crystal & case & theory & Bader charge of the reacting W atom at the transition state [e] & Bader charge of the reacting C atom at the transition state [e] & Bader charge of the reacting H atom at the transition state [e] \\
\hline
bare (110) face of tungsten & reaction Mo(PhEt)2 → C16H19Mo* + H* (by C-H scission; Mo(PhEt)2 = bis(ethylbenzene)molybdenum) at a full inhibitor layer of butanal (bound by butanal → C4H7O* + ½ H2; 4.0 per nm²), simulation cell cross-section 1.48 nm² & r²SCAN+rVV10 & 0.25 & -0.24 & -0.15 \\